Crystal & Symmetry & Case & Method & Computed electronic band gap [eV] \\
\hline
monoclinic Sb₂STe₂ & P2/m & ε_[010] = +1%, uniaxial & B3PW91 & 0.84 \\
monoclinic C₈H₄As₂ & P2₁/c & at 1.5 GPa & DFT-LDA & 0.00 \\
trigonal Sn₆SSe₄Te & P3m1 & keeping the Ge₆SSe₄Te lattice & sX-LDA & 0.00 \\
triclinic C₂₀H₂₀F₆O₄PS₁₂ & P1̄ & at 1.5 GPa & OFR2 & 0.00 \\
VMoNi4 & Pmmn & - & HISS & 0.00 \\
hexagonal CuNiSn & P6̄2m & - & HSE & 0.00 \\
tetragonal Ba₂Ga₃Al₄Ge & P4̄m2 & - & r²SCAN+SOC & 0.00 \\
Ta2Ni2Al & P4/mbm & - & r²SCAN & 0.00 \\
orthorhombic PbHg₃STe₃ & Pmm2 & - & HSE12s & 1.08 \\
cubic HoNiBi & F4̄3m & - & r²SCAN & 0.00 \\
laitakarite (Bi4Se3) & R-3m & - & rev-vdW-DF2 & 0.00 \\
tetragonal WIrNi₂ & I4/mmm & keeping the WCoNi₂ lattice & DFT-LDA & 0.00 \\